In2Se3 (Cc), point defect Sn_In, Wyck. 4a, frac. coords. 0.03 0.26 0.5 | r²SCAN+rVV10 with HSE06 band edges | number of unpaired electrons per defect of charge +1 0.00 | number of unpaired electrons per defect of charge 0 1 | number of unpaired electrons per defect of charge -1 0.00
AgGeSbO5 (C2/c), point defect v_O, 4e site (0, 0.08, 0.25) | r²SCAN with HSE06 band edges | number of unpaired electrons per defect of charge 0 0.00 | number of unpaired electrons per defect of charge -1 1
Fr3Lu(PO4)2 (P-3m1), point defect Zr_Lu | r²SCAN with HSE06 band edges | number of unpaired electrons per defect of charge +1 0.00 | number of unpaired electrons per defect of charge 0 1
SnS2 (Fd-3m), point defect Sb_Sn | r²SCAN with HSE06 band edges | number of unpaired electrons per defect of charge +1 0.00 | number of unpaired electrons per defect of charge 0 1 | number of unpaired electrons per defect of charge -1 0.00
Sr5Ge2N6 (C2/c), point defect C_N, crystallographic site 8f, atomic coordinates (0.22, 0.07, 0.44) | r²SCAN with HSE06 band edges | number of unpaired electrons per defect of charge +1 0.00 | number of unpaired electrons per defect of charge 0 1 | number of unpaired electrons per defect of charge -1 0.00
CuGa2AsSe2 (I-4m2), point defect v_Se | r²SCAN with HSE06 band edges (remark: further charges may be stable) | number of unpaired electrons per defect of charge 0 0.00 | number of unpaired electrons per defect of charge -1 1 | number of unpaired electrons per defect of charge -2 0.00
MgHf2O5 (Cmcm), point defect Hf_Mg | r²SCAN with HSE06 band edges | number of unpaired electrons per defect of charge +2 0.00 | number of unpaired electrons per defect of charge 0 0.00 | number of unpaired electrons per defect of charge -1 1 | number of unpaired electrons per defect of charge -2 0.00 | number of unpaired electrons per defect of charge -3 1 | number of unpaired electrons per defect of charge -4 0.00
SrCuSF (P4/nmm), La on Sr's site | r²SCAN with HSE06 band edges (remark: further charges may be stable) | number of unpaired electrons per defect of charge +1 0.00 | number of unpaired electrons per defect of charge 0 1